Calculated properties

[optB88-vdW] Mo2S3Se (No. 11), two-dimensional crystal, 3 layers (remark: doubtful): IP = 5.31 eV
[PBE0@PBE] GeSi3 (No. 156), (11-20)-oriented surface, 3.8 Å film, hydrogen-capped: IP = 6.37 eV